Simulation summary

We ran r2SCAN+U and HSE06 on TiMn$_2$O$_6$ in P-31m and found that its strongest infrared line is 488 cm-1, its strongest infrared line's intensity is 6260 km/mol, its total infrared intensity is 17068 km/mol and its highest polar longitudinal frequency is 797 cm-1.